cubic InGa₂Sn₃ (space group Pn3̄m) was studied in r2SCAN, where its Ga 4p PDOS per atom integrated over occupied states equals 2.1, its band center ε_4p − E_F of occupied Ga states equals -4.21 eV, its Sn 5s PDOS per atom integrated over occupied states equals 1.5, its band center ε_5s − E_F of occupied Sn states equals -6.64 eV, its Sn 5p PDOS per atom integrated over occupied states equals 2.2 and its band center ε_5p − E_F of occupied Sn states equals -3.29 eV.

triclinic C₁₀H₁₀O₄ (space group P1̄) was studied in r2SCAN+rVV10, where its C 2p PDOS per atom integrated over occupied states equals 2.7, its carbon 2p band centre (filled states only, valence band top at zero) equals -3.88 eV, its H 1s PDOS per atom integrated over occupied states equals 0.6, its hydrogen 1s band centre (filled states only, valence band top at zero) equals -5.57 eV, its O 2p PDOS per atom integrated over occupied states equals 4.7 and its oxygen 2p band centre (filled states only, valence band top at zero) equals -3.73 eV.

Within r2SCAN, tetragonal LaRhZnGe₂ (space group I4̄m2) is found to have a La 5d PDOS per atom integrated over occupied states of 2.2, a band center ε_5d − E_F of occupied La states of -2.50 eV, a La 4f PDOS per atom integrated over occupied states of 0.2, a band center ε_4f − E_F of occupied La states of -1.79 eV, a Rh 4d PDOS per atom integrated over occupied states of 8.5 and a band center ε_4d − E_F of occupied Rh states of -2.28 eV.

monoclinic ordered ZrPdSn₀.₅Ge₀.₅ (space group Pm) was studied in r2SCAN, where its Sn 5p PDOS per atom integrated over occupied states equals 3.1, its tin 5p band centre (filled states only, valence band top at zero) equals -2.42 eV, its Ge 4s PDOS per atom integrated over occupied states equals 1.4, its germanium 4s band centre (filled states only, valence band top at zero) equals -8.51 eV, its Ge 4p PDOS per atom integrated over occupied states equals 3.2 and its germanium 4p band centre (filled states only, valence band top at zero) equals -2.44 eV.

triclinic Li₂FeV(PO₄)₂(OH)₂ (space group P1̄) was studied in r2SCAN+U, where its P 3p PDOS per atom integrated over occupied states equals 1.0, its phosphorus 3p band centre (filled states only, valence band top at zero) equals -6.60 eV, its O 2p PDOS per atom integrated over occupied states equals 5.1 and its oxygen 2p band centre (filled states only, valence band top at zero) equals -4.39 eV.

monoclinic YPu₂F₈ (space group C2/m) was studied in r2SCAN+U, where its F 2p PDOS per atom integrated over occupied states equals 5.5 and its band center ε_2p − E_F of occupied F states equals -7.81 eV.

Within r2SCAN+rVV10, monoclinic RhAuBi₄ (space group C2/c) is found to have a Rh 4d PDOS per atom integrated over occupied states of 8.5, a band center ε_4d − E_F of occupied Rh states of -2.79 eV, an Au 5d PDOS per atom integrated over occupied states of 9.7, a band center ε_5d − E_F of occupied Au states of -4.65 eV, a Bi 6s PDOS per atom integrated over occupied states of 1.9 and a band center ε_6s − E_F of occupied Bi states of -11.10 eV.

monoclinic RbK₅I₆ (space group C2/m) was studied in r2SCAN+rVV10, where its Rb 4p PDOS per atom integrated over occupied states equals 6.0, its rubidium 4p band centre (filled states only, valence band top at zero) equals -9.33 eV, its K 3p PDOS per atom integrated over occupied states equals 6.0, its potassium 3p band centre (filled states only, valence band top at zero) equals -12.27 eV, its I 5p PDOS per atom integrated over occupied states equals 5.7 and its iodine 5p band centre (filled states only, valence band top at zero) equals -0.56 eV.

tetragonal AgCoPO₄ (space group I4̄) was studied in r2SCAN+U, where its O 2p PDOS per atom integrated over occupied states equals 5.1 and its oxygen 2p band centre (filled states only, valence band top at zero) equals -4.20 eV.

SrGa2B2O7 (space group Cmcm) was studied in r2SCAN, where its Ga 4s PDOS per atom integrated over occupied states equals 0.5, its gallium 4s band centre (filled states only, valence band top at zero) equals -5.28 eV, its Ga 4p PDOS per atom integrated over occupied states equals 0.8, its gallium 4p band centre (filled states only, valence band top at zero) equals -3.18 eV, its B 2p PDOS per atom integrated over occupied states equals 1.1 and its boron 2p band centre (filled states only, valence band top at zero) equals -4.48 eV.

Within r2SCAN, tetragonal La₂HfIr₄Si₃ (space group P4̄m2) is found to have an Ir 5d PDOS per atom integrated over occupied states of 8.0, a band center ε_5d − E_F of occupied Ir states of -3.31 eV, a Si 3p PDOS per atom integrated over occupied states of 2.8 and a band center ε_3p − E_F of occupied Si states of -4.03 eV.

Within r2SCAN, monoclinic ordered Ga₀.₁₂₅Al₀.₈₇₅N (space group Cm) is found to have a Ga 4s PDOS per atom integrated over occupied states of 0.7, a gallium 4s band centre (filled states only, valence band top at zero) of -6.90 eV, a Ga 4p PDOS per atom integrated over occupied states of 1.0, a gallium 4p band centre (filled states only, valence band top at zero) of -2.88 eV, an Al 3p PDOS per atom integrated over occupied states of 0.8 and an aluminum 3p band centre (filled states only, valence band top at zero) of -3.02 eV.

Within r2SCAN+rVV10, orthorhombic Cs₂AgCdCl₅ (space group Cmc2₁) is found to have a Cl 3p PDOS per atom integrated over occupied states of 5.7 and a chlorine 3p band centre (filled states only, valence band top at zero) of -2.23 eV.

Within r2SCAN, tetragonal La₂Nb₂O₅Se₂ (space group I4/mmm) is found to have an O 2p PDOS per atom integrated over occupied states of 4.8, a band center ε_2p − E_F of occupied O states of -5.84 eV, a Se 4p PDOS per atom integrated over occupied states of 4.6 and a band center ε_4p − E_F of occupied Se states of -3.57 eV.

Within r2SCAN, orthorhombic LaIr₂AlB (space group Cmcm) is found to have a La 5d PDOS per atom integrated over occupied states of 2.1, a band center ε_5d − E_F of occupied La states of -2.84 eV, a La 4f PDOS per atom integrated over occupied states of 0.2, a band center ε_4f − E_F of occupied La states of -2.12 eV, an Ir 5d PDOS per atom integrated over occupied states of 8.0 and a band center ε_5d − E_F of occupied Ir states of -3.06 eV.

hexagonal CaNi₆Si₄ (space group P6̄m2) was studied in r2SCAN, where its Ni 3d PDOS per atom integrated over occupied states equals 8.9, its band center ε_3d − E_F of occupied Ni states equals -2.55 eV, its Si 3p PDOS per atom integrated over occupied states equals 3.1 and its band center ε_3p − E_F of occupied Si states equals -4.35 eV.

Within r2SCAN, orthorhombic LaBi₂RuO₈ (space group Cmmm) is found to have a La 5d PDOS per atom integrated over occupied states of 1.1, a band center ε_5d − E_F of occupied La states of -3.48 eV, a La 4f PDOS per atom integrated over occupied states of 0.2, a band center ε_4f − E_F of occupied La states of -2.35 eV, a Bi 6s PDOS per atom integrated over occupied states of 1.7 and a band center ε_6s − E_F of occupied Bi states of -8.72 eV.

Within r2SCAN+rVV10, C21H12OS2 (space group P2/c) is found to have a S 3p PDOS per atom integrated over occupied states of 3.6 and a sulfur 3p band centre (filled states only, valence band top at zero) of -4.34 eV.

Within r2SCAN, tetragonal ScPt₅B (space group P4/mmm) is found to have a Sc 3d PDOS per atom integrated over occupied states of 1.9, a band center ε_3d − E_F of occupied Sc states of -3.06 eV, a Pt 5d PDOS per atom integrated over occupied states of 8.9, a band center ε_5d − E_F of occupied Pt states of -3.45 eV, a B 2p PDOS per atom integrated over occupied states of 2.6 and a band center ε_2p − E_F of occupied B states of -4.70 eV.

Ag3ZrTe4 (space group P-43m) was studied in r2SCAN+rVV10, where its Ag 4d PDOS per atom integrated over occupied states equals 9.8, its band center ε_4d − E_F of occupied Ag states equals -4.13 eV, its Zr 4d PDOS per atom integrated over occupied states equals 3.0, its band center ε_4d − E_F of occupied Zr states equals -1.85 eV, its Te 5s PDOS per atom integrated over occupied states equals 1.8 and its band center ε_5s − E_F of occupied Te states equals -10.72 eV.

Within r2SCAN, RbPtIrO6 (space group P312) is found to have an O 2p PDOS per atom integrated over occupied states of 4.8 and an oxygen 2p band centre (filled states only, valence band top at zero) of -3.79 eV.

calcite-type ScBO₃ was studied in r2SCAN, where its Sc 3d PDOS per atom integrated over occupied states equals 1.1, its scandium 3d band centre (filled states only, valence band top at zero) equals -2.93 eV, its B 2p PDOS per atom integrated over occupied states equals 1.0, its boron 2p band centre (filled states only, valence band top at zero) equals -4.31 eV, its O 2p PDOS per atom integrated over occupied states equals 5.0 and its oxygen 2p band centre (filled states only, valence band top at zero) equals -2.56 eV.

monoclinic FeZr₄Se₈ (space group C2/m) was studied in r2SCAN, where its Fe 3d PDOS per atom integrated over occupied states equals 6.6, its band center ε_3d − E_F of occupied Fe states equals -2.97 eV, its Zr 4d PDOS per atom integrated over occupied states equals 2.8, its Se 4p PDOS per atom integrated over occupied states equals 4.6 and its band center ε_4p − E_F of occupied Se states equals -3.70 eV.

trigonal MgPd₂CuGa₂ (space group P3̄m1) was studied in r2SCAN, where its Pd 4d PDOS per atom integrated over occupied states equals 9.4, its band center ε_4d − E_F of occupied Pd states equals -3.71 eV, its Cu 3d PDOS per atom integrated over occupied states equals 9.8, its band center ε_3d − E_F of occupied Cu states equals -3.33 eV, its Ga 4s PDOS per atom integrated over occupied states equals 1.2 and its band center ε_4s − E_F of occupied Ga states equals -7.24 eV.